Calculated properties

At the r²SCAN level, the (10-10) face of hexagonal MnRu3 in #194 shows an E_surf of 2.69 J/m². At the r2SCAN+rVV10 level, the (1 1 1) face of tetragonal NaSrMgBiSe in #129 shows an E_surf of 0.57 J/m².